optB88-vdW//rev-vdW-DF2 predicts that the reaction Ru(CH2CHCH2)2(cod)* → Ru(CH2CHCH2)(CH2CCH2)(cod)* + H* on Ru(0001) precovered with 10.1 H per nm² (1.59 nm² cell, cod: 1,5-cyclooctadiene) (remark: the same calculation in rev-vdW-DF2 missed its lab check on clean surfaces' barriers; the search may have missed a lower arrangement of the layer; any barrier to entering the layer is left out) has an Ea,app (from the gas-phase reactant) of -0.34 eV.
RPBE//rev-vdW-DF2 gives the reaction Ir(MeCp)(chd)* → Ir(chd)* + (MeCp)* on Ir(211) precovered with 5.5 H per nm² (1.82 nm² cell, chd: 1,3-cyclohexadiene) an Ea,app (from the gas-phase reactant) of -0.22 eV.
rev-vdW-DF2 predicts that CH3CH2I* → CH3CHI* + H* on Mo(110) already carrying 5.3 × 10¹⁴ Br adatoms/cm² (slab area 1.12 × 10⁻¹⁴ cm² per cell) (remark: this method missed its lab check on clean surfaces' barriers; the layer rearranges into a higher form than its reference, and a lower one may exist; the path may rise further; any barrier to entering the layer is left out; only an estimate, as no saddle converged; further bonds break past the saddle; the top lies below the separated reactants or products) has an Ea,app (from the gas-phase reactant) of -0.60 eV.